r²SCAN, at 300 K with vibrations run on Nb3Al2N (P4132, cubic) finished: vibrationally corrected r²SCAN volume at 300 K = 14.63 Å³/atom
r²SCAN+rVV10 run on rock-salt SnTe (Fm-3m) finished: density ρ = 6.41 g/cm³, formation energy ΔE_cp relative to the most competing phases = -42 meV atom⁻¹, E_coh per atom = 3.24 eV per atom [experimental value: density = 6.45 g/cm³ (298 K), cohesive energy = 568 kJ/mol (heats of formation)]
r²SCAN run on WMo2MnB4 (Amm2, orthorhombic) finished: cell volume per atom = 10.0 Å³/atom
r²SCAN run on (2 1 0)-oriented InNbO3 surface (Fd-3m, cubic), alt. termination finished: γ_surf = 0.60 J/m^2
Boltzmann equation in r²SCAN, with Pb's mass set to 75 run on PbBAsO5 (P31, trigonal), temperature: 300, mass of: Pb, mass: 75.0 finished: share of κ_lat due to interband phonon tunnelling at 300 K (r2SCAN, Boltzmann equation, mass substitution on one element) = 43.63 %, four-phonon contribution to the total scattering rate of heat-carrying phonons at 300 K with one element's mass modified (BTE, r2SCAN) = 23.2 %, Λ_50 at 300 K (phonon BTE, r2SCAN, mass of one element changed) = 2.2 nm, a-axis lattice thermal conductivity κ_lat at 300 K with mass substitution on one element (r2SCAN, phonon BTE) = 0.77 W/m·K, r2SCAN lattice thermal conductivity κ_lat in the b direction at 300 K from the Boltzmann transport equation with one element's mass altered = 0.77 W/m·K, c-axis lattice thermal conductivity at 300 K from the Boltzmann transport equation in r2SCAN with the atomic mass of one element altered = 2.28 W/m·K
r²SCAN+rVV10 run on CClF3 (Cmc21), (310) surface finished: γ_surf = 0.09 J/m^2
HSE06 run on Sm2MnRhO6 (P21/c) (remark: 4f levels left out) finished: calculated E_g^dir = 2.08 eV
r²SCAN run on Mg2SnSiAs4 (I-4, tetragonal) finished: density ρ = 4.03 g/cm³, formation energy ΔE_cp relative to the most competing phases = 3 meV atom⁻¹, E_coh per atom = 3.27 eV per atom